Simulation summary

- Al₃MnNb₂ (#194): r2SCAN meta-GGA density 5.73 g/cm3, energy relative to competing phases -29 meV atom⁻¹, cohesive energy Ec 4.88 eV/atom, N(EF) 0.51 per eV per atom
- InBiBa₂O₆ (#225): r²SCANh calculated bandgap 0.99 eV